With DFT (r2SCAN), we obtain for a Ga atom (bonded to 4 O; 3.95 Å from the defect) at an O vacancy (charge +2; the missing O was bonded to 2 In and 2 Ga; nearest metals Ga at 1.7 Å, Ga at 2.2 Å, In at 2.5 Å, In at 2.9 Å and Ga at 3.1 Å) in amorphous In-Ga-O with In:Ga = 1:5 (remark: such values missed their lab check; a learned potential made the glass; includes a lasting rearrangement of the glass) a ⁷¹Ga quadrupolar coupling constant C_Q of 25.0 MHz and a quadrupole asymmetry parameter η of 0.28.

Calculations on a Ga atom (bonded to 5 O; 3.77 Å from the defect) at an O vacancy holding two H (charge 0; as two H on metals; the missing O was bonded to 3 Ga; nearest metals Ga at 1.8 Å, Ga at 2.1 Å, Ga at 2.2 Å, Ga at 3.1 Å and Zn at 3.4 Å) in amorphous Ga-Zn-O with Ga:Zn = 5:1 with DFT (r2SCAN) (remark: such values missed their lab check; a learned potential made the glass) yield a ⁷¹Ga quadrupolar coupling constant C_Q of -20.8 MHz and a quadrupole asymmetry parameter η of 0.50.